[HSE06-D3//r²SCAN+rVV10] GaCl3 adsorbed on Si(100)-(2×1) with one OH and one H per dimer, all OH on the same side of the row, coverage 0.85 × 10¹⁴ cm⁻², molecular state (remark: not checked against measurements; counts from the monomer, though the vapour can be largely dimers): adsorption energy E_ads (negative = exothermic) = -1.59 eV
[rev-vdW-DF2] HMe-amd adsorbed on Al/Sc-terminated Al3Sc(111), HMe-amd: N,N'-dimethylacetamidine (remark: this method missed its lab check): E_ads (negative if bound) = -1.73 eV, formation energy referenced to gas-phase CH4, NH3 and H2 = 2.81 eV
[rev-vdW-DF2] Mo(CO)6 adsorption complex on clean Mo(110), coverage 0.89 × 10¹⁴ cm⁻², molecular state (remark: the same calculation in r2SCAN+rVV10 missed its lab check; partly dissociated, with a bond stretched by over 18%): adsorption energy E_ads (negative = exothermic) = -4.78 eV
[rev-vdW-DF2//r²SCAN+rVV10] CF2 adsorbed on a freestanding MoS2 monolayer with one S vacancy per 16 top-layer S sites, coverage 0.72 × 10¹⁴ cm⁻², molecular state (remark: not checked against measurements): adsorption energy E_ads (negative = exothermic) = -1.59 eV
[rev-vdW-DF2//r²SCAN+rVV10] B2H6/β-Si3N4(0001) adsorption system with site densities of 6.0 per nm² for OH and 6.0 per nm² for NH, coverage 0.67 × 10¹⁴ cm⁻², molecular state (remark: not checked against measurements; the surface is metastable, as it has a lower form): adsorption energy E_ads (negative = exothermic) = -0.26 eV
[rev-vdW-DF2//r²SCAN+rVV10] C2H2 on the bare (101) surface of anatase TiO2, coverage 0.86 × 10¹⁴ cm⁻², molecular state: adsorption energy E_ads (negative = exothermic) = -0.48 eV
[r²SCAN+rVV10] HBr adsorbed on α-cristobalite SiO2(101) with 4.9 F per nm², coverage 0.61 per nm², intact (remark: not checked against measurements): adsorption energy E_ads (negative = exothermic) = -0.24 eV
[RPBE-D3//r²SCAN+rVV10] HfCp2Cl2 adsorbed on amorphous Al2O3 with 7.2 OH per nm², coverage 0.90 × 10¹⁴ cm⁻², molecular state (remark: not checked against measurements; one small patch, and a learned potential made the glass; the surface is metastable, as it has a lower form): adsorption energy E_ads (negative = exothermic) = -1.23 eV
[r²SCAN+rVV10] acetic acid adsorbed on TiN(111), with a full layer of O in the places of the next N, coverage 1.08 per nm², intact (remark: not checked against measurements; an idealized termination; at best metastable, as a reacted form is lower in r2SCAN+rVV10; a bond of the surface opens): adsorption energy E_ads (negative = exothermic) = -0.83 eV
[optB88-vdW//rev-vdW-DF2] C6H6 adsorbed on Ru(10-11) (remark: the same calculation in rev-vdW-DF2 missed its lab check): E_ads (negative if bound) = -2.39 eV, ΔEf [CH4(g)/H2(g) reference] = 3.89 eV
[rev-vdW-DF2//r²SCAN+rVV10] SiH(NMe2)3 adsorbed on bare monoclinic HfO2(-111), coverage 0.76 per nm², intact (remark: not checked against measurements): adsorption energy E_ads (negative = exothermic) = -1.56 eV
[ωB97M-V//r²SCAN+rVV10] SiMe2(NMe2)2 adsorbed on bare bixbyite In2O3(111), coverage 0.56 × 10¹⁴ cm⁻², molecular state (remark: not checked against measurements): adsorption energy E_ads (negative = exothermic) = -1.95 eV